First-principles data

| Crystal | Space group | Theory | Remark | Excess enthalpy over a mechanical mixture of I4/mmm KCO and I4/mmm RbCO [meV/atom] |
|---|---|---|---|---|
| RbKC2O2 | Cmcm | PBEsol | doubtful: the cell and its end members may not have kept one structure | 5.503 |